Simulation summary

Q: What does DFT-r2SCAN give for Ni substituting for Cu in ZrCuGe2 (P4/nmm) (1 in 8)?
A: The lattice constant a is 3.787 Å, the lattice constant c is 9.182 Å, the mean distance from the doped site to its 8 nearest neighbours is 2.545 Å and the change in volume per atom is -0.234 %.

Task: estimate the DFT-r2SCAN result for Mg2RhSi (P63/mmc).
Answer: volume 16.7 Å³/atom

Q: What does r²SCAN+rVV10 give for Co substituting for Cu in orthorhombic Cu2GeSe3 (Imm2) (10% Co)?
A: The density of states within about 0.4 eV of the Fermi level is 0.177 states/eV per atom, the spin polarisation near the Fermi level is -8.05 %, the net spin moment of the cell is 2.356 μB and the largest spin moment on one atom is 2.156 μB.

Q: What does PET-MAD-S 1.6 (machine-learned potential) give for a neutral missing S atom (site 3 of 3) in hexagonal ordered W0.75Mo0.25S1.5Te0.5 (P-6m2, #187) (36-atom cell, from the pure elements) (remark: doubtful: it includes the strain energy of another functional's geometry)?
A: The formation energy is 2.96 eV.